Computed values

## AgNb₀.₂₅Sb₀.₇₅O₃/LaAl₀.₇₅Sc₀.₂₅O₃ heterojunction, (001) orientation, at the in-plane lattice constant of SrTiO₃
a dielectric-dependent hybrid + SOC results
remark: this method failed a lab check: barrier for electrons
CBM of LaAl₀.₇₅Sc₀.₂₅O₃ relative to AgNb₀.₂₅Sb₀.₇₅O₃: 3.485 eV

## PbZr0.25Hf0.75O3/Sr0.5Pb0.5SnO3 on PbZr0.5Hf0.5O3(001)
a dielectric-dependent hybrid + SOC results
remark: this method failed a lab check: barrier for electrons
CBM of Sr₀.₅Pb₀.₅SnO₃ relative to PbZr₀.₂₅Hf₀.₇₅O₃: -0.672 eV

## Ge/Al₀.₇₅Ga₀.₂₅As heterojunction, (110) orientation, at the in-plane lattice constant of Ge
HSE06 + SOC results
remark: this method failed a lab check: barrier for electrons
CBM of Al₀.₇₅Ga₀.₂₅As relative to Ge: 0.145 eV

## Si₀.₀₉₃₇₅Ge₀.₉₀₆₂₅/GaAs₀.₁₂₅P₀.₆₂₅Sb₀.₂₅ heterojunction, (110) orientation, at the in-plane lattice constant of Si₀.₀₉₃₇₅Ge₀.₉₀₆₂₅
HSE06 + SOC results
remark: this method failed a lab check: barrier for electrons
CBM of GaAs₀.₁₂₅P₀.₆₂₅Sb₀.₂₅ relative to Si₀.₀₉₃₇₅Ge₀.₉₀₆₂₅: 0.312 eV

## Ge/AlAs0.5P0.4375Sb0.0625 on GaAs(110)
HSE06 + SOC results
remark: this method failed a lab check: barrier for electrons
CBM of AlAs₀.₅P₀.₄₃₇₅Sb₀.₀₆₂₅ relative to Ge: -0.134 eV

## Cd₀.₄₃₇₅Mg₀.₅₆₂₅Se/In₀.₄₃₇₅Al₀.₅₆₂₅As heterojunction, (110) orientation, at the in-plane lattice constant of InP
HSE06 + SOC results
remark: this method failed a lab check: barrier for electrons
CBM of In₀.₄₃₇₅Al₀.₅₆₂₅As relative to Cd₀.₄₃₇₅Mg₀.₅₆₂₅Se: 0.136 eV

## AlAs0.9375P0.0625/Ge on Ge(110)
HSE06 + SOC results
remark: this method failed a lab check: barrier for electrons
CBM of Ge relative to AlAs₀.₉₃₇₅P₀.₀₆₂₅: 0.025 eV

## Al0.3125Ga0.6875As/Ge on GaAs(110)
HSE06 + SOC results
remark: this method failed a lab check: barrier for electrons
CBM of Ge relative to Al₀.₃₁₂₅Ga₀.₆₈₇₅As: -0.217 eV

## CaHf₀.₇₅Sn₀.₂₅O₃/LaScO₃ heterojunction, (001) orientation, at the in-plane lattice constant of CaHf₀.₇₅Sn₀.₂₅O₃
a dielectric-dependent hybrid + SOC results
remark: this method failed a lab check: barrier for electrons
CBM of LaScO₃ relative to CaHf₀.₇₅Sn₀.₂₅O₃: 0.179 eV

## K₀.₅Ag₀.₅SbO₃/KTaO₃ heterojunction, (001) orientation, at the in-plane lattice constant of K₀.₅Ag₀.₅SbO₃
a dielectric-dependent hybrid + SOC results
remark: this method failed a lab check: barrier for electrons
CBM of KTaO₃ relative to K₀.₅Ag₀.₅SbO₃: 2.064 eV

## CdS₀.₄₃₇₅Se₀.₅₆₂₅/CdS₀.₃₇₅Se₀.₀₆₂₅Te₀.₅₆₂₅ heterojunction, (001) orientation, at the in-plane lattice constant of GaSb
HSE06 + SOC results
CBM of CdS₀.₃₇₅Se₀.₀₆₂₅Te₀.₅₆₂₅ relative to CdS₀.₄₃₇₅Se₀.₅₆₂₅: 0.271 eV
VBM of CdS₀.₄₃₇₅Se₀.₅₆₂₅ relative to CdS₀.₃₇₅Se₀.₀₆₂₅Te₀.₅₆₂₅: -0.652 eV
theoretical bandgap of CdS₀.₄₃₇₅Se₀.₅₆₂₅: 1.574 eV
theoretical bandgap of CdS₀.₃₇₅Se₀.₀₆₂₅Te₀.₅₆₂₅: 1.193 eV

## La₀.₅Bi₀.₅Ga₀.₇₅In₀.₂₅O₃/KTaO₃ heterojunction, (001) orientation, at the in-plane lattice constant of La₀.₅Bi₀.₅Ga₀.₇₅In₀.₂₅O₃
a dielectric-dependent hybrid + SOC results
remark: this method failed a lab check: barrier for electrons
CBM of KTaO₃ relative to La₀.₅Bi₀.₅Ga₀.₇₅In₀.₂₅O₃: -0.970 eV

## Hg0.3125Zn0.6875S/Zn0.625Mg0.375Se on GaAs(110)
HSE06 + SOC results
CBM of Zn₀.₆₂₅Mg₀.₃₇₅Se relative to Hg₀.₃₁₂₅Zn₀.₆₈₇₅S: 0.850 eV
VBM of Hg₀.₃₁₂₅Zn₀.₆₈₇₅S relative to Zn₀.₆₂₅Mg₀.₃₇₅Se: -0.075 eV
theoretical bandgap of Hg₀.₃₁₂₅Zn₀.₆₈₇₅S: 1.910 eV
theoretical bandgap of Zn₀.₆₂₅Mg₀.₃₇₅Se: 2.685 eV

## In₀.₅₆₂₅Al₀.₄₃₇₅Sb/In₀.₄₃₇₅Al₀.₅₆₂₅Sb heterojunction, (001) orientation, at the in-plane lattice constant of In₀.₅₆₂₅Al₀.₄₃₇₅Sb
HSE06 + SOC results
CBM of In₀.₄₃₇₅Al₀.₅₆₂₅Sb relative to In₀.₅₆₂₅Al₀.₄₃₇₅Sb: 0.125 eV
VBM of In₀.₅₆₂₅Al₀.₄₃₇₅Sb relative to In₀.₄₃₇₅Al₀.₅₆₂₅Sb: 0.031 eV
theoretical bandgap of In₀.₅₆₂₅Al₀.₄₃₇₅Sb: 0.883 eV
theoretical bandgap of In₀.₄₃₇₅Al₀.₅₆₂₅Sb: 1.040 eV

## Si0.78125Ge0.21875/Si0.5625Ge0.4375 on Si0.5Ge0.5(001)
HSE06 + SOC results
CBM of Si₀.₅₆₂₅Ge₀.₄₃₇₅ relative to Si₀.₇₈₁₂₅Ge₀.₂₁₈₇₅: 0.207 eV
VBM of Si₀.₇₈₁₂₅Ge₀.₂₁₈₇₅ relative to Si₀.₅₆₂₅Ge₀.₄₃₇₅: -0.122 eV
theoretical bandgap of Si₀.₇₈₁₂₅Ge₀.₂₁₈₇₅: 0.870 eV
theoretical bandgap of Si₀.₅₆₂₅Ge₀.₄₃₇₅: 0.955 eV

## Al0.625Ga0.375As/GaAs0.75Sb0.25 on GaAs(001)
HSE06 + SOC results
CBM of GaAs₀.₇₅Sb₀.₂₅ relative to Al₀.₆₂₅Ga₀.₃₇₅As: -0.264 eV
VBM of Al₀.₆₂₅Ga₀.₃₇₅As relative to GaAs₀.₇₅Sb₀.₂₅: -0.750 eV
theoretical bandgap of Al₀.₆₂₅Ga₀.₃₇₅As: 1.955 eV
theoretical bandgap of GaAs₀.₇₅Sb₀.₂₅: 0.941 eV